First-principles data

wadeite-type K2O9Si3Ti; r2SCAN shifted to the HSE06 gap; zero-frequency electronic refractive index 1.69; clamped-ion dielectric permittivity ε(∞) 2.87; refractive index at 589 nm 1.72; birefringence in the long-wavelength limit 0.044; birefringence value (Δn) at λ = 589 nm 0.049; Abbe number (ν_d) 39
F2H2MgRb2 in I4/mmm; r2SCAN shifted to the HSE06 gap; zero-frequency electronic refractive index 1.57; clamped-ion dielectric permittivity ε(∞) 2.48; refractive index at 589 nm 1.59; birefringence in the long-wavelength limit 0.036; birefringence value (Δn) at λ = 589 nm 0.041; Abbe number (ν_d) 42
Bi6F8O5 in P1; r2SCAN shifted to the HSE06 gap+SOC; zero-frequency electronic refractive index 2.12; clamped-ion dielectric permittivity ε(∞) 4.52; refractive index at 589 nm 2.20; birefringence in the long-wavelength limit 0.089; birefringence value (Δn) at λ = 589 nm 0.104; Abbe number (ν_d) 21
F6GaNaTl2 in Fm-3m; r2SCAN shifted to the HSE06 gap; zero-frequency electronic refractive index 1.73; clamped-ion dielectric permittivity ε(∞) 3.00; refractive index at 589 nm 1.76; Abbe number (ν_d) 36; direct optical absorption onset E_onset at 1 μm⁻¹ 5.59 eV; calculated E_onset − E_g 0.00 eV
H8Na2Pt in C2/m; r2SCAN shifted to the HSE06 gap; zero-frequency electronic refractive index 1.83; clamped-ion dielectric permittivity ε(∞) 3.35; refractive index at 589 nm 1.87; birefringence in the long-wavelength limit 0.066; birefringence value (Δn) at λ = 589 nm 0.073; Abbe number (ν_d) 27
AsBeBr in Cmcm; r2SCAN+rVV10 shifted to the HSE06 gap; zero-frequency electronic refractive index 2.32; clamped-ion dielectric permittivity ε(∞) 5.38; refractive index at 589 nm 2.43; birefringence in the long-wavelength limit 0.326; birefringence value (Δn) at λ = 589 nm 0.379; direct optical absorption onset E_onset at 1 μm⁻¹ 3.75 eV
Cl3Cs8F3O in R-3m; r2SCAN+rVV10 shifted to the HSE06 gap; zero-frequency electronic refractive index 1.63; clamped-ion dielectric permittivity ε(∞) 2.66; refractive index at 589 nm 1.67; birefringence in the long-wavelength limit 0.002; birefringence value (Δn) at λ = 589 nm 0.006; Abbe number (ν_d) 16
O6PaRb2Ta in P4mm; r2SCAN shifted to the HSE06 gap; zero-frequency electronic refractive index 1.98; clamped-ion dielectric permittivity ε(∞) 3.91; refractive index at 589 nm 2.02; birefringence in the long-wavelength limit 0.014; birefringence value (Δn) at λ = 589 nm 0.018; Abbe number (ν_d) 35
Tl3La2BiSe6 in C2/m; r2SCAN shifted to the HSE06 gap+SOC; zero-frequency electronic refractive index 3.14; clamped-ion dielectric permittivity ε(∞) 9.85; refractive index at 589 nm 4.03; birefringence in the long-wavelength limit 0.049; birefringence value (Δn) at λ = 589 nm 0.057; direct optical absorption onset E_onset at 1 μm⁻¹ 1.72 eV
AgBiCsRb in P2_1/m; r2SCAN shifted to the HSE06 gap+SOC; zero-frequency electronic refractive index 2.79; clamped-ion dielectric permittivity ε(∞) 7.80; refractive index at 589 nm 3.90; birefringence in the long-wavelength limit 0.462; birefringence value (Δn) at λ = 589 nm 1.468; direct optical absorption onset E_onset at 1 μm⁻¹ 1.47 eV
AsCa2NiO6 in P2_1/m; r2SCAN+U shifted to the HSE06 gap; zero-frequency electronic refractive index 2.79; clamped-ion dielectric permittivity ε(∞) 7.78; refractive index at 589 nm 1.67; birefringence in the long-wavelength limit 1.116; birefringence value (Δn) at λ = 589 nm 0.940; direct optical absorption onset E_onset at 1 μm⁻¹ 1.21 eV
CrMg2N4Ta in P2/m; r2SCAN shifted to the HSE06 gap; zero-frequency electronic refractive index 2.89; clamped-ion dielectric permittivity ε(∞) 8.33; refractive index at 589 nm 3.25; birefringence in the long-wavelength limit 0.408; birefringence value (Δn) at λ = 589 nm 0.580; direct optical absorption onset E_onset at 1 μm⁻¹ 1.70 eV
H8K2MgN4 in P2_1/c; r2SCAN shifted to the HSE06 gap; zero-frequency electronic refractive index 1.59; clamped-ion dielectric permittivity ε(∞) 2.52; refractive index at 589 nm 1.61; birefringence in the long-wavelength limit 0.040; birefringence value (Δn) at λ = 589 nm 0.051; Abbe number (ν_d) 35
AlO3Sb in R-3; r2SCAN+rVV10 shifted to the HSE06 gap; zero-frequency electronic refractive index 1.91; clamped-ion dielectric permittivity ε(∞) 3.66; refractive index at 589 nm 1.96; birefringence in the long-wavelength limit 0.099; birefringence value (Δn) at λ = 589 nm 0.112; Abbe number (ν_d) 26
As2Cs4PdS8 in P-1; r2SCAN+rVV10 shifted to the HSE06 gap; zero-frequency electronic refractive index 2.08; clamped-ion dielectric permittivity ε(∞) 4.33; refractive index at 589 nm 2.17; birefringence in the long-wavelength limit 0.196; birefringence value (Δn) at λ = 589 nm 0.240; Abbe number (ν_d) 15
Ba2Cd2Sb4Th in C2/m; r2SCAN+rVV10 shifted to the HSE06 gap; zero-frequency electronic refractive index 3.84; clamped-ion dielectric permittivity ε(∞) 14.7; refractive index at 589 nm 4.32; birefringence in the long-wavelength limit 0.199; birefringence value (Δn) at λ = 589 nm 0.984; direct optical absorption onset E_onset at 1 μm⁻¹ 0.58 eV
C2H5ClZn in Pbca; r2SCAN+rVV10 shifted to the HSE06 gap; zero-frequency electronic refractive index 1.76; clamped-ion dielectric permittivity ε(∞) 3.10; refractive index at 589 nm 1.79; birefringence in the long-wavelength limit 0.111; birefringence value (Δn) at λ = 589 nm 0.128; Abbe number (ν_d) 33
benitoite-type BaO9Si4; r2SCAN shifted to the HSE06 gap; zero-frequency electronic refractive index 1.63; clamped-ion dielectric permittivity ε(∞) 2.67; refractive index at 589 nm 1.65; birefringence in the long-wavelength limit 0.012; birefringence value (Δn) at λ = 589 nm 0.013; Abbe number (ν_d) 82
Br6CsHgRu in C2; r2SCAN+rVV10 shifted to the HSE06 gap; zero-frequency electronic refractive index 2.03; clamped-ion dielectric permittivity ε(∞) 4.10; refractive index at 589 nm 1.95; birefringence in the long-wavelength limit 0.225; birefringence value (Δn) at λ = 589 nm 0.561; direct optical absorption onset E_onset at 1 μm⁻¹ 1.81 eV
CsF3Tl in Fm-3m; r2SCAN shifted to the HSE06 gap; zero-frequency electronic refractive index 1.69; clamped-ion dielectric permittivity ε(∞) 2.86; refractive index at 589 nm 1.74; Abbe number (ν_d) 16; direct optical absorption onset E_onset at 1 μm⁻¹ 3.90 eV; calculated E_onset − E_g 0.57 eV
SrFe12O19 in P63/mmc; r2SCAN+U shifted to the HSE06 gap; zero-frequency electronic refractive index 2.27; clamped-ion dielectric permittivity ε(∞) 5.17; refractive index at 589 nm 2.41; birefringence in the long-wavelength limit 0.084; birefringence value (Δn) at λ = 589 nm 0.095; Abbe number (ν_d) 11
C16H18N2Zn in P-1; r2SCAN+rVV10 shifted to the HSE06 gap; zero-frequency electronic refractive index 1.82; clamped-ion dielectric permittivity ε(∞) 3.32; refractive index at 589 nm 1.92; birefringence in the long-wavelength limit 0.349; birefringence value (Δn) at λ = 589 nm 0.418; direct optical absorption onset E_onset at 1 μm⁻¹ 2.64 eV
BaF6NaSc in P-31c; r2SCAN shifted to the HSE06 gap; zero-frequency electronic refractive index 1.43; clamped-ion dielectric permittivity ε(∞) 2.05; refractive index at 589 nm 1.44; birefringence in the long-wavelength limit 0.002; birefringence value (Δn) at λ = 589 nm 0.002; Abbe number (ν_d) 82
PdSi64 in P-43m; r2SCAN shifted to the HSE06 gap; zero-frequency electronic refractive index 3.40; clamped-ion dielectric permittivity ε(∞) 11.6; refractive index at 589 nm 3.88; direct optical absorption onset E_onset at 1 μm⁻¹ 1.92 eV; calculated E_onset − E_g 0.80 eV; direct optical absorption onset E_onset at 10 μm⁻¹ 3.00 eV